DFT results

[DFT-r2SCAN] ordered Li2Mg0.5Hg0.5(0 0 1) surface (P2_1/m, #11): adsorption energy of whole NH3 in r2SCAN = -0.83 eV
[DFT-r2SCAN] Sc4Se3S (Cmmm), (201) surface: adsorption energy of whole NH3 in r2SCAN = -0.93 eV
[DFT-r2SCAN] ErCoC2(1 0 0) surface (Amm2, #38): adsorption energy of whole NH3 in r2SCAN = -1.10 eV
[DFT-r2SCAN] NbGeSb(0 0 1) surface (P4/nmm, #129): adsorption energy of whole NH3 in r2SCAN = -0.22 eV
[DFT-r2SCAN] Ca7Sn3O2 (Cmmm), (010) surface: adsorption energy of whole NH3 in r2SCAN = -0.82 eV
[DFT-r2SCAN] Ti8C4O3(2 0 -1) surface (C2/m, #12): adsorption energy of whole NH3 in r2SCAN = -0.86 eV
[DFT-r2SCAN] Zr4In2N(0 0 1) surface (I4_1/amd, #141): adsorption energy of whole NH3 in r2SCAN = -1.23 eV
[DFT-r2SCAN] rock-salt lanthanum monoarsenide(1 0 0) surface (Fm-3m, #225): adsorption energy of whole NH3 in r2SCAN = -0.72 eV